DFT results

Compound & Case & Functional & Remark & Result \\
\hline
wurtzite AlN & Si$_{\mathrm{Al}}$–V$_{\mathrm{N}}$ complex, total magnetic moment 1 μB for q = +3 and 0 μB for q = +2, metastable configuration at q = +3 & r2SCAN & one charge is never the lowest (negative U); the pair isn't bound at some charges; one charge would lose its carrier to a band; such energies were too low in their lab check & vertical photoluminescence energy for electron capture at charge +3 3.84 eV; vertical valence-band-to-defect transition energy, initial charge +3 1.06 eV \\
rutile (TiO$_{2}$) & vanadium-on-titanium substitution, spin magnetic moments of 0 and 1 μB in charge states +1 and 0, respectively & HSE06 & depends on the cell's size; such energies were too low in their lab check & vertical photoluminescence energy for electron capture at charge +1 0.37 eV; vertical defect-to-conduction-band transition energy, initial charge 0 2.92 eV \\